formula & symmetry & case & functional & result \\
\hline
ordered Mg$_{0.375}$Cd$_{0.375}$Zn$_{0.25}$S & P$\bar{4}$ & - & mBEEF & computed widest gap near the Fermi level 2.981 eV; computed gap between filled and empty levels 2.981 eV \\
InAl$_5$P$_3$As$_3$ & P3m1 & Vac$_\text{P}^{×}$ defect (site 2 of 3), 36-atom supercell, elemental reference states & DFT (PBEsol) & formation energy 2.1 eV \\
La14YAl & P4/mmm & neutral La vacancy (site 4 of 5), 32-atom cell & hybrid DFT (HSE06) & density of states within about 0.4 eV of the Fermi level 1.210 states/eV per atom \\
Ti4FeRh & P4/mmm & (110) surface, 8.5 Å film & DFT (PBEsol) & computed band gap 0.0 eV \\
Zr$_2$AgSe$_4$ & I4$_1$/amd & Sb$_\text{Ag}$ defect, 1 of 4 replaced & DFT (r2SCAN) & density of states within about 0.4 eV of the Fermi level 0.558 states/eV per atom \\
SrCa4Au2 & P21/m & (001) surface, 8.1 Å film & DFT (PBEsol) & work function 2.6 eV \\
BaPtAuBiSb (010) & P2$_1$/m & d$_{slab}$ = 4.8 Å & DFT (PBEsol) & surface energy 0.6 J/m2 \\
InAl$_5$As$_6$ (100) & C2 & d$_{slab}$ = 12.2 Å & hybrid DFT (HSE06) & ionization potential 5.8 eV \\
Ti$_8$Al (001) & I4/mmm & d$_{slab}$ = 7.9 Å & DFT (r2SCAN) & surface energy 1.9 J/m2 \\
skippenite (Bi2Se2Te) & R-3m & Ru substituting for Bi, 1 in 14 & r2SCAN+rVV10 & net spin moment of the cell 1 μB \\
Cs3VO2S2 & Imm2 & (100) surface, 6.5 Å film & HISS & electron affinity 0.9 eV \\
LaNiGe & P6$_3$/mmc & - & SCAN & density of states within about 0.4 eV of the Fermi level 0.875 states/eV per atom \\